With HISS, we obtain for the (100) surface of PbSbO2I [Cmcm] (11.5 Å film) (remark: doubtful: it includes the strain energy of another functional's geometry) a specific surface energy of 0.37 J m-2.
Calculations on the (101) surface of PdTl2 [I4/mcm] (10.9 Å film) with DFT-r2SCAN yield a specific surface energy of 0.53 J m-2.